DFT results

| Crystal | Symmetry | Case | Method | Result |
|---|---|---|---|---|
| Ta2Pd9Au | P4/mmm | - | DFT-r2SCAN | wavelength of the dip in reflectivity 430 nm; reflectance at the dip 59 % |
| CsNbS6 | Cc | - | r2SCAN+rVV10 | closest S–S contact distance 2.05 Å; distance between the nearest niobium and sulfur atoms 2.51 Å; distance between the nearest cesium and sulfur atoms 3.49 Å |
| C7H12ClO6P | P-1 | - | r2SCAN+rVV10 | energy above the ground-state hull 276 meV/atom; cohesive energy of the solid 4.41 eV per atom; calculated density 1.76 g/cm^3 |
| Mg2Au2Ga3 | C2/m | - | DFT-r2SCAN | electric field gradient Vzz at Mg -0.92 ×10²¹ V/m²; asymmetry parameter of the electric field gradient at Mg 0.86; modulus of the magnesium nuclear quadrupole coupling e²Qq/h 4.41 MHz; highest ν_NQR(Mg) 1.19 MHz |
| Y2Fe2RhIr2B4 | Fmmm | - | DFT-r2SCAN | V/N 13 A^3/atom |
| Ti2NbRu3 | P4/mmm | - | DFT-r2SCAN | plasma energy 3.95 eV; rms Fermi velocity ⟨v_F²⟩^(1/2) 4.34 ×10⁵ m/s; ρλ 15.6 ×10⁻¹⁶ Ω m²; smallest principal plasma frequency 2.67 eV; largest intraband plasma frequency 4.45 eV; resistivity × MFP along the best axis 12.7 ×10⁻¹⁶ Ω m² |
| Y3Ru2Ga4 | C2/m | Ru-99 Moessbauer spectrometry | DFT-r2SCAN | ruthenium isomer shift referenced to metallic ruthenium -0.24 mm/s; ruthenium nuclear quadrupole coupling e²Qq 0.31 mm/s; electric field gradient Vzz at Ru 3.98 ×10²¹ V/m²; asymmetry parameter of the electric field gradient at Ru 0.71 |
| Y4Pd3Pt | Pm | - | DFT-r2SCAN | G-modulus 29.7 GPa; E-modulus 80.7 GPa; Poisson's coefficient ν 0.36; calculated density 8.14 g/cm^3; modulus of hydrostatic compression 92.9 GPa; universal elastic anisotropy index 0.50 |